Computed values

GaH4Rb in F-43m, No. 216; r2SCAN; average volume per atom: 18 Å3/atom
AlCuLu in P-62m, No. 189; r²SCAN+rVV10; average volume per atom: 18 Å3/atom
BeIn2Te4 in I-4; r²SCAN+rVV10; average volume per atom: 32 Å3/atom
Ge2Pd in Pnnm, No. 58; PBEsol; average volume per atom: 17 Å3/atom
BaBr6ScTl in P21, No. 4; r²SCAN+rVV10; average volume per atom: 32 Å3/atom
ScNiP in Pnma; r²SCAN+rVV10; average volume per atom: 14 Å3/atom
CaF6Si in R3m, No. 160; r2SCAN; average volume per atom: 18 Å3/atom
La3Sn2Ge3 in Cmcm; r²SCAN+rVV10; average volume per atom: 27 Å3/atom
Cl4Na2Zn in Pnma, No. 62; r²SCAN+rVV10; average volume per atom: 24 Å3/atom
BaPtSe2 in P4/mbm, No. 127; r2SCAN; average volume per atom: 26 Å3/atom
C2MgO6Pb in R32, No. 155; r2SCAN; average volume per atom: 12 Å3/atom
BeHCO in P3m1; optB86b-vdW; average volume per atom: 6 Å3/atom